Calculated properties

| formula | space group | system | theory | remark | result |
|---|---|---|---|---|---|
| hexagonal trisilicon tetranitride (Si3N4) | P63/m | cleavage along a (10-10) plane decorated with H interstitials, isostructural with β-Si3N4, 2 hydrogen per primitive planar cell (9.06 per nm²), uncharged cell, split between atomic planes separated by 1.24 Å to expose silicon on each side | DFT-r2SCAN | not checked against measurements; may depend on the slab's thickness | change in the relaxed work of separation per H atom (its segregation energy from the crystal to the new surface, negative if it embrittles) -2.79 eV; relative change in the relaxed work of separation (from the pure crystal's) -82.1 %; relaxed work of separation (both faces together) 0.881 J/m² |
| cubic copper (Cu) | Fm-3m | cleavage along a (111) plane decorated with H interstitials, 1 H per primitive in-plane unit cell (planar density 18.09 × 10¹⁴ cm⁻²), electrically neutral cell, fracture plane between layers originally 2.06 Å apart | r2SCAN+rVV10 on r2SCAN geometries | - | change in the relaxed work of separation per H atom (its segregation energy from the crystal to the new surface, negative if it embrittles) -0.63 eV; relative change in the relaxed work of separation (from the pure crystal's) -49.3 % |
| Ge | Fd-3m | cleavage through a sheet of interstitial H in the (111) plane, 7.16 H per nm² or 1 per primitive cell of the plane, neutral cell, cut between atomic planes 2.46 Å apart | r2SCAN+rVV10 on r2SCAN geometries | not checked against measurements; the guests' form in the crystal is probably only metastable | change in the relaxed work of separation per H atom (its segregation energy from the crystal to the new surface, negative if it embrittles) -2.03 eV; relative change in the relaxed work of separation (from the pure crystal's) -86.4 %; relaxed work of separation (both faces together) 0.368 J/m² |
| cubic aluminium (Al) | Fm-3m | cleavage along a (111) plane decorated with H interstitials, H areal density 4.84 nm⁻², i.e. 1 per 3 in-plane primitive cells, uncharged cell, interlayer spacing 2.30 Å at the cut | r2SCAN+rVV10 on r2SCAN geometries | - | change in the relaxed work of separation per H atom (its segregation energy from the crystal to the new surface, negative if it embrittles) -0.59 eV; relative change in the relaxed work of separation (from the pure crystal's) -20.8 % |
| rhombohedral aluminium oxide (Al2O3) | R-3c | cleavage along a (01-12) plane decorated with H interstitials, corundum lattice, H sheet concentration 8.2 at./nm² (2 per primitive surface unit cell), cell neutral overall, parted between atomic planes initially 1.35 Å apart, both halves ending in O | DFT-r2SCAN | not checked against measurements; may depend on the slab's thickness | change in the relaxed work of separation per H atom (its segregation energy from the crystal to the new surface, negative if it embrittles) -1.72 eV; relative change in the relaxed work of separation (from the pure crystal's) -57.5 %; relaxed work of separation (both faces together) 1.673 J/m² |
| cubic molybdenum (Mo) | Im-3m | cleavage along a (110) plane decorated with H interstitials, H areal density 3.56 nm⁻², i.e. 1 per 4 in-plane primitive cells, uncharged cell, interlayer spacing 2.23 Å at the cut | DFT-r2SCAN | - | change in the relaxed work of separation per H atom (its segregation energy from the crystal to the new surface, negative if it embrittles) -1.40 eV; relative change in the relaxed work of separation (from the pure crystal's) -13.1 % |
| cubic platinum (Pt) | Fm-3m | cleavage along a (111) plane decorated with H interstitials, H areal density 3.72 nm⁻², i.e. 1 per 4 in-plane primitive cells, uncharged cell, interlayer spacing 2.27 Å at the cut | RPBE on rescaled r2SCAN geometries | - | change in the relaxed work of separation per H atom (its segregation energy from the crystal to the new surface, negative if it embrittles) -1.03 eV; relative change in the relaxed work of separation (from the pure crystal's) -23.2 % |
| hexagonal carborundum (SiC) | P63mc | cleavage along a (0001) plane decorated with H interstitials, 4H crystal, H sheet density 24.4 × 10¹⁴ cm⁻² (2 per primitive planar cell), no net cell charge, split between atomic layers 1.89 Å apart, exposing Si on one face and C on the other | HSE06 on r2SCAN geometries | not checked against measurements; may depend on the slab's thickness; the guests by themselves already part the crystal | change in the relaxed work of separation per H atom (its segregation energy from the crystal to the new surface, negative if it embrittles) -1.83 eV; relative change in the relaxed work of separation (from the pure crystal's) -99.1 %; relaxed work of separation (both faces together) 0.065 J/m² |
| cubic indium(III) phosphide (InP) | F-43m | cleavage along a (110) plane decorated with H interstitials, hydrogen sheet of 8.11 atoms per nm², i.e. 2 per primitive 1×1 cell, uncharged cell, split between atomic planes separated by 2.09 Å, each half ending in indium and phosphorus | DFT-r2SCAN | not checked against measurements; the guests' form in the crystal is probably only metastable | change in the relaxed work of separation per H atom (its segregation energy from the crystal to the new surface, negative if it embrittles) -0.72 eV; relative change in the relaxed work of separation (from the pure crystal's) -64.6 %; relaxed work of separation (both faces together) 0.508 J/m² |
| cubic carbon (C) | Fd-3m | cleavage along a (111) plane decorated with H interstitials, 1 H per primitive in-plane unit cell (planar density 18.24 × 10¹⁴ cm⁻²), electrically neutral cell, fracture plane between layers originally 1.54 Å apart | DFT-r2SCAN | not checked against measurements; the guests by themselves already part the crystal | change in the relaxed work of separation per H atom (its segregation energy from the crystal to the new surface, negative if it embrittles) -3.33 eV; relative change in the relaxed work of separation (from the pure crystal's) -98.4 %; relaxed work of separation (both faces together) 0.160 J/m² |
| hexagonal cobalt metal (Co) | P63/mmc | cleavage along a (0001) plane decorated with H interstitials, 1 H per primitive in-plane unit cell (planar density 19.12 × 10¹⁴ cm⁻²), electrically neutral cell, fracture plane between layers originally 1.98 Å apart | RPBE on rescaled PBEsol geometries | - | change in the relaxed work of separation per H atom (its segregation energy from the crystal to the new surface, negative if it embrittles) -0.56 eV; relative change in the relaxed work of separation (from the pure crystal's) -43.3 % |